Within optB88-vdW//rev-vdW-DF2, the reaction Rh(EtCp)* + O* → Rh* + cyclo[C(CH2CH3)CH(O)CHCHCH]* on Rh(100) (remark: the same calculation in rev-vdW-DF2 missed its lab check; the saddle is only one stage's, and another may be higher; DFT didn't follow the whole path) is found to have a barrier height from the separately adsorbed reactants of 1.79 eV. Within optB88-vdW//rev-vdW-DF2, the reaction Ru(C2H5)Cp(CO)2* + O* → Ru(C2H5)Cp(CO)* + CO2* on Ru(0001) precovered with 7.5 O per nm² (1.59 nm² surface supercell) (remark: the same calculation in rev-vdW-DF2 missed its lab check on clean surfaces' barriers; an adsorbed state may be short-lived; the barrier may be far too high, as the path may not begin at the reactant's lowest pose; the barrier may be too low, as DFT didn't follow the whole path) is found to have a barrier height from the separately adsorbed reactants of 1.91 eV. hfac(ads) + O(ads) → CF3C(O)CC(CF3)O(ads) + OH(ads) on Ir(100) (hfac: hexafluoroacetylacetonate) was studied in r2SCAN+rVV10//rev-vdW-DF2 (remark: the same calculation in rev-vdW-DF2 missed its lab check; the barrier may be too low, as DFT didn't follow the whole path), where its barrier height from the separately adsorbed reactants equals 0.98 eV. the ALD surface step Mo(CH2CHCH2)4* + H* → Mo(CH2CHCH2)3* + CH3CHCH2* on Mo(110) with 11.4 nm⁻² of preadsorbed H (1.75 nm² surface supercell) was studied in RPBE//rev-vdW-DF2 (remark: the barrier may be too high, as the path starts above the reactants' lowest state; an earlier saddle may be higher), where its barrier height from the separately adsorbed reactants equals 2.03 eV.